Simulation summary

Calculations on Ge substituting for P (next to 1 Al, 2 Ga and 1 In) in InGa4Al3P8 in P-42m (1 in 16) with r²SCAN+D3(BJ)-ATM (remark: doubtful) yield a ΔE_sub of 1.91 eV. Calculations on a sodium dopant on a strontium site in SrZrPI in R3m, no. 160 (1-in-7 replacement) with SevenNet-l3i5 (machine-learned potential) yield a ΔE_sub of 0.71 eV. Calculations on a manganese dopant on a palladium site (site 1 of 2) in D022 TaPd3 in I4/mmm, no. 139 (1-in-27 replacement) with BEEF-vdW (remark: doubtful: it includes the strain energy of another functional's geometry) yield a ΔE_sub of 0.74 eV. Calculations on Li substituting for Ni in Ni2GeO4 in Fd-3m (1 in 8) with r2SCAN yield a ΔE_sub of -1.08 eV. Calculations on a phosphorus dopant on a silicon site (site 7 of 7) in Sn3Ge2Si7 in P3m1, no. 156 (1-in-21 replacement) with r2SCAN yield a ΔE_sub of 0.06 eV. Calculations on a lithium dopant on a mercury site in ordered Cd0.5Hg0.5Te in P3121, no. 152 (1-in-9 replacement) with r²SCAN+D3(BJ) yield a ΔE_sub of -0.74 eV. With PBEsol, we obtain for As substituting for Sb in In2Ga2P3Sb in Pm (1 in 4) a ΔE_sub of -0.85 eV. Calculations on Au substituting for Hg (site 1 of 3) in BeHg5Te6 in Cm (1 in 15) with PBEsol yield a ΔE_sub of 0.61 eV. With MACE-MPA-0 (machine-learned potential), we obtain for a carbon dopant on a nitrogen site (next to 1 Al and 3 Ga) in InGa3Al2N6 in P31m, no. 157 (1-in-18 replacement) a ΔE_sub of 2.86 eV. With HSE06, we obtain for a copper dopant on a palladium site (site 5 of 7) in Pd13Ag3 in Amm2, no. 38 (1-in-26 replacement) (remark: doubtful: it includes the strain energy of another functional's geometry) a ΔE_sub of -0.26 eV. With rMS-RPBEl, we obtain for a niobium dopant on a tungsten site in TaWGeSi3 in P4mm, no. 99 (1-in-4 replacement) (remark: doubtful: it includes the strain energy of another functional's geometry) a ΔE_sub of -0.69 eV. Calculations on Y substituting for Ti in TiS3 in P21/m (1 in 8) with PBEsol (remark: doubtful: it includes the strain energy of another functional's geometry) yield a ΔE_sub of -0.14 eV.